First-principles data

HCOOH on the (10-15) surface of ruthenium precovered with 5.9 C2H5 species per nm² (1.35 nm² cell) was studied in rev-vdW-DF2 (remark: the layer rearranges into a higher form than its reference, and a lower one may exist; the layer has a lower arrangement that the search missed; the search may have missed a lower arrangement of the layer), where its minimum adsorbate–surface O–Ru distance equals 2.15 Å, its longest oxygen-carbon bond length in the adsorbate equals 1.31 Å, its C–H bond length in the adsorbate equals 1.10 Å and its O–H bond length in the adsorbate equals 1.03 Å.